Calculated properties

HSE12 gives PtAg2Au (space group P4/mmm) (remark: doubtful: the cell and its end members may not have kept one structure) an energy relative to the composition-weighted average of PtAg3 and PtAu3 in their Pm-3m forms of -34.44 meV/atom.